Computed values

| Compound | Symmetry | Case | Theory | Remark | Result |
|---|---|---|---|---|---|
| Ir<sub>2</sub>Cu<sub>2</sub>SO<sub>5</sub> | Cm | - | SevenNet-l3i5 (machine-learned potential) | doubtful: it relaxed to a cell whose proportions differ from the given one's by over 8% | transverse elastic wave velocity in the polycrystal 1.671 km/s; Debye temperature from elastic constants 239.4 K |
| ScTiN (010) | Pnma | 9.4-Å-thick slab | MS-PBEl | - | DOS within ~0.2 eV of E<sub>F</sub> 0.803 states/eV per atom |
| LaNiSb<sub>2</sub> | P4/nmm | Al<sub>Ni</sub> center, with 25% aluminum | LAK | - | DOS within ~0.4 eV of E<sub>F</sub> 0.518 states/eV per atom |
| Ti | P6/mmm | Zr substituting for Ti (14-fold site), 1 in 36 | hybrid DFT (HSE06) | doubtful: it includes the strain energy of another functional's geometry | substitution energy E<sub>sub</sub> 0.34 eV |
| ilmenite-type NiTiO<sub>3</sub> | - | Au<sub>Ti</sub> center, substituted fraction x = 1/8 | SCAN0 | - | net spin magnetisation per cell 15 μB; maximum spin magnetic moment on a single atom 1.770 μB |
| Ba2HfS4 | P21/m | neutral Hf-on-Ba antisite (6-fold site), 28-atom cell | hybrid DFT (HSE06) | - | mean radial displacement of the defect's first coordination shell (positive outward) -0.540 Å; max. displacement of host atoms 0.679 Å |
| BaPtSnGe<sub>2</sub> | I4mm | neutral O<sub>i</sub> center, 25-atom supercell, referenced to the pure elements | TM | doubtful: it includes the strain energy of another functional's geometry | defect formation enthalpy ΔH<sub>f</sub> -2.40 eV |
| CaZn<sub>2</sub>O<sub>3</sub> | P3m1 | Ga<sub>Zn</sub> center (site 2 of 2), substituted fraction x = 1/8 | r²SCAN+rVV10 | doubtful: it includes the strain energy of another functional's geometry | substitution energy E<sub>sub</sub> -0.09 eV |
| AgMn2AsTe4 | I-42m | - | AM05 | not the ground state | magnetization M 1.22 μ_B/atom |
| UV<sub>2</sub>O<sub>6</sub> | P-31m | - | PBEsol+SOC | doubtful | theoretical electronic band gap 0.00 eV |
| La<sub>2</sub>NiAgZn (010) | P2<sub>1</sub>/m | 4.5-Å-thick slab | hybrid DFT (HSE06) | doubtful: it includes the strain energy of another functional's geometry | surface energy per unit area 0.95 J/m2 |
| Ta<sub>2</sub>WMo (110) | P4/mmm | 6.8-Å-thick slab | DFT (r2SCAN) | - | DOS within ~0.2 eV of E<sub>F</sub> 0.953 states/eV per atom |
| GaAl<sub>3</sub>InBP<sub>6</sub> | Cm | - | DFT (r2SCAN) | doubtful: the cell and its end members may not have kept one structure | energy relative to the composition-weighted average of GaAl<sub>4</sub>BP<sub>6</sub> and GaIn<sub>4</sub>BP<sub>6</sub> in their Cm forms 21.71 meV/atom |
| Ge3Si | P21/m | (010) surface, 11.8 Å film, hydrogen-capped | hybrid DFT (HSE06) | - | slab thickness between the outermost non-H nuclei 9.941 Å; minimum interatomic distance excluding H atoms 2.349 Å |
| SrSb<sub>2</sub> (010) | P2<sub>1</sub>/m | 13.0-Å-thick slab | hybrid DFT (HSE06) | - | theoretical electronic band gap 0.00 eV |
| Ni<sub>5</sub>Cu<sub>3</sub>Au | Imm2 | - | DFT-PBEsol | - | magnetization M 0.18 μ_B/atom |
| Y<sub>5</sub>Ag | P4/mmm | Zr<sub>Y</sub> center (site 1 of 3), substituted fraction x = 1/20 | PET-OMAD-S (machine-learned potential) | - | substitution energy E<sub>sub</sub> 0.32 eV |
| WSi2C3 | P3m1 | neutral C vacancy (next to 4 Si), 24-atom cell | DFT (LDA) | - | DOS within ~0.4 eV of E<sub>F</sub> 0.331 states/eV per atom |
| Co<sub>3</sub>PtPd<sub>2</sub> (100) | C2/m | 10.9-Å-thick slab | DFT (r2SCAN) | - | DOS within ~0.2 eV of E<sub>F</sub> 0.890 states/eV per atom; spin polarization near E<sub>F</sub> -69.02 %; maximum spin magnetic moment on a single atom 2.189 μB |
| HfTiZr<sub>4</sub>Ga<sub>4</sub> | P4/m | - | DFT (LDA) | doubtful: it includes the strain energy of another functional's geometry | energy relative to the composition-weighted average of HfZr<sub>2</sub>Ga<sub>2</sub> and TiZr<sub>2</sub>Ga<sub>2</sub> in their P4/mbm forms 4.570 meV/atom |
| NiCo2Se4 | I41/amd | P substituting for Se, 1 in 16 | DFT-PBEsol | - | substitution energy E<sub>sub</sub> 0.19 eV |
| KTlCl2 | Fm-3m | - | DFT (LDA) | - | electron effective mass 0.48 m₀ |
| La<sub>3</sub>NPBi | P2<sub>1</sub>/m | - | WC | - | DOS within ~0.4 eV of E<sub>F</sub> 0.161 states/eV per atom |
| Cr<sub>2</sub>Pd<sub>2</sub>C (10-11) | R-3m | 7.2-Å-thick slab | PBEsol+DMFT | - | largest persistent d-electron local moment in the paramagnet 2.895 μB; max. d-shell μ<sub>inst</sub> 3.280 μB |